Simulation summary

Crystal & System & Functional & Remark & Mean length of the stretching bonds [Å] & Cartesian force constant between the bond's two atoms (along the bond) [eV/Å²] \\
\hline
hydroxylated α-cristobalite SiO2(101) (single silanols, 4.9 OH/nm²) & band of the Si-O stretch of OH bonded to Ga and Si (one mode per cell) at the reacting site after the step O-H* + GaMe3 → O-GaMe2* + CH4, 1.6 nm² cell & r²SCAN+rVV10 & the product may have lower forms & 1.663 & 20.5 \\